DFT results

NbPdTiZn [P4mm, #99], (110) facet, 7.9 Å film / r2SCAN+D3(BJ) / vacuum work function 4.15 eV
MgIrGe [P4/nmm], (100) surface, 10.2 Å film / TM / vacuum work function 4.31 eV
HfTiNi2Si2 [Pmn21], (100) surface, 3.7 Å film / DFT-PBEsol / vacuum work function 4.41 eV
CuGa4Ni2Y [R-3m, #166], (11-20) facet, 4.1 Å film / DFT (LDA) / vacuum work function 4.54 eV
Al3Ca2Rh [P63/mmc, #194], (10-10) facet, 14.4 Å film / hybrid DFT (HSE06) / vacuum work function 2.93 eV
RuB2 [Pmmn], (100) surface, 7.1 Å film / r2SCAN+rVV10 / vacuum work function 4.98 eV
Ca4Pt3 [R-3m, #166], (10-11) facet, 8.3 Å film / r2SCAN+SOC / vacuum work function 2.42 eV
LaRh2Si2N [I4/mmm], (100) surface, 4.0 Å film / SOGGA / vacuum work function 4.15 eV
Cu2Sc2Zn3 [C2/m, #12], (100) facet, 8.3 Å film / hybrid DFT (HSE06) / vacuum work function 3.34 eV
Al2C2V3W [P3m1, #156], (11-20) facet, 7.3 Å film / r2SCAN+SOC / vacuum work function 3.94 eV
AlAu3Pd4 [I4/mmm, #139], (100) facet, 8.2 Å film / hybrid DFT (HSE06) (remark: doubtful) / vacuum work function 4.91 eV
MgSnZr [P4/nmm, #129], (100) facet, 10.2 Å film / DFT-PBEsol / vacuum work function 3.89 eV